Simulation summary

Calculations on Ca1 Ga1 Pt1 (Pnma, No. 62) (r2SCAN-optimized geometry with lattice parameters b < a < c) with r2SCAN + Boltzmann transport with a constant relaxation time (remark: this method missed its lab check on Hall coefficients for a constant mean free path; the mean Hall coefficient's sign depends on the scattering that is assumed; so anisotropic that a polycrystal's value can lie far from the mean) yield a normal Hall coefficient at 295 K (low field along a, negative for n-type conduction) of 2.16 ×10⁻¹⁰ m³/C, an ordinary low-field Hall coefficient RH for B ∥ b at 295 K (negative for electrons) of -0.838 ×10⁻¹⁰ m³/C, a low-field ordinary Hall coefficient RH at 295 K for B ∥ c of 0.874 ×10⁻¹⁰ m³/C and a direction-averaged initial slope dρ_H/dB of the ordinary Hall resistivity at 295 K (negative if electron-like) of 0.733 ×10⁻¹⁰ m³/C. Calculations on a neutral tantalum-site vacancy (VTa) in TaN (tantalum mononitride) (P-6m2, No. 187) (rich limits from the elemental reference phases or the onset of spontaneous vacancy formation, neglecting secondary compound phases) with PBEsol on r2SCAN geometries (remark: not checked against measurements) yield a Ta-rich formation energy of 3.68 eV and a N-rich formation energy of 1.01 eV. Calculations on an O atom (bonded to 1 Ga and 2 Zn; 2.68 Å from the defect) at an O vacancy holding two H (charge 0; as two H on metals; the missing O was bonded to 1 Ga and 2 Zn; nearest metals Zn at 1.5 Å, Zn at 2.7 Å, Zn at 2.8 Å, Zn at 3.5 Å and Ga at 3.5 Å) in InGaZnO4 in the amorphous state with r2SCAN (remark: not checked against measurements; a learned potential made the glass; the structure isn't a minimum in HSE06; includes a lasting rearrangement of the glass; with the core hole its sign may differ) yield an O 1s binding energy shift without final-state effects, relative to the O average in the defect-free film of -0.55 eV and an O 1s BE shift (initial state only, same atom, defective minus pristine) of -0.17 eV. With transition-state theory on PBEsol, we obtain for a single Cu adatom on Ru(0001) with Cr in a quarter of its top layer (remark: not checked against measurements; the added element's arrangement is assumed; only a scale, as the barrier is under 3 kT) an adatom hop rate per path along the easy diffusion direction at 400 °C of 1.5e+11 s⁻¹.